crystal  symmetry  case  functional  remark  net spin moment [μB per atom]
cubic SrVO3  Pm-3m  -  SCAN  doubtful  0.20
O3 Sc1 Ti1  P3m1  at 5 GPa  PBE  -  0.20
Al1 F6 Ni1 Tl1  P-31c  -  PBE+U  -  0.22
Ag3 Co3 Fe2  P4mm  -  PBEsol  -  1.29